Calculated properties

Calculations on a surface Zn atom (bonded to 4 O; 1.2 Å below the adsorbate-free surface's top heavy atom; one of 2 alike) beside the adsorbed product of the step O-H* + O-InMe2* → (O)2InMe* + CH4 (earlier: InMe3 binds at O-H and loses Me as CH4) on hydroxylated wurtzite ZnO(0001), with 5.6 bridging OH per nm² (coverage 0.92 per nm²) with HSE06 ΔSCF on r²SCAN+rVV10 geometries (remark: its lab check passed, but had no case like this; the slab has an unscreened polarization field; the slab's own field lowers the top's lines by roughly 0.2 eV against the substrate's; the product may have lower forms) yield a Zn 2p3/2 binding energy shift relative to the substrate peak of 0.54 eV.